Simulation summary

compound  space group  functional  formation energy [eV atom⁻¹]
InNbO3  R-3  hybrid DFT (HSE06)  -2.2
cubic Pt3Bi2Se2  I2_13, #199  r2SCAN+rVV10  -0.3
tetragonal CuIn3Sb2Te2  P-4m2, #115  DFT (r2SCAN)  -0.3
cubic BiPdTe  P2_13, #198  DFT (r2SCAN)  -0.3